DFT results

cubic hafnium nitride (HfN) in #225, vacancy-mediated Rh diffusion, substitutional on the Hf site, paired with V_Hf
functional: r2SCAN
rhodium Bader net charge in the minimum-energy state: -0.22 e
Rh magnetic moment in the lowest-energy configuration: 0 μB
relaxation volume in the lowest-energy state: -0.3 Å³
closest Rh-N contact in the lowest-energy structure: 2.04 angstrom
closest Rh-Hf contact in the lowest-energy structure: 2.58 angstrom

pristine rhodium (111) substrate, surface Rh atom (bonded to 9 Rh, and to C of the adsorbate; level with the adsorbate-free surface's top heavy atom; one of 6 alike) beside the adsorbed product of the step AlMe2* → AlMe* + Me* (earlier: AlMe3 monomer dissociates at its bond to Me), coverage 1.01 × 10¹⁴ cm⁻²
functional: r²SCAN on r²SCAN+rVV10 geometries
remark: the product may have lower forms
net Bader charge of the rhodium atom in the ground state: 0.04 e
net Bader charge of the core-ionized rhodium atom, core-hole charge included: -0.07 e
range (max − min) of Rh 3d5/2 shifts over like atoms in the initial-state approximation: 0.07 eV

extra Rh atom in phosphosilicate glass with one P to eight Si, q = +1 e, averaged over the simulation cells
functional: r2SCAN
remark: the glass is a bond-switching model
Bader net charge qB of Rh at the initial site of the migration path: 0.76 e
initial-state total magnetic moment for migration: 2 μB
shortest interatomic distance to Rh in the initial state of migration: 2.19 angstrom
strain energy of the amorphous host at the initial state of the hop: 0.40 eV

cubic zirconium nitride (ZrN) in #225, Rh_N
functional: r2SCAN
QTAIM atomic charge q(Rh): -1.81 e
μ(Rh): 0 μB
trace of the relaxation volume tensor: 14.8 Å³
nearest Rh–Zr separation: 2.47 angstrom

interstitial Rh in amorphous CaMgSi₂O₆, charge state q = -1, lowest-energy site per supercell, averaged over supercells
functional: r2SCAN
remark: a learned potential made the glass
Bader effective charge of Rh, positive for electron loss: -0.65 e
net magnetic moment (spin): 0.0 μB

single Rh interstitial in amorphous sp² BN, q = 0 e, averaged over the simulation cells
functional: r2SCAN
remark: the glass is a bond-switching model
QTAIM charge of Rh at the transition state of migration: 0.19 e
M_tot (migration transition state): 1 μB
NN distance of Rh (migration transition state, TS): 2.07 angstrom
network deformation energy of the glass in the activated state of the diffusion hop: -1.03 eV